{"formula": "PtS2", "case": "2D form", "xc": "PET-MAD-S 1.6 (machine-learned potential)", "in-plane ⟨Y2D⟩ [N/m]": 72.03}